Cd₅STe₄ [C2/m, monoclinic]; PET-MAD-S 1.6 (machine-learned potential); volume 27 Å³/atom
BaSr3S4 [P63/mmc]; MACE-MPA-0 (machine-learned potential); volume 29 Å³/atom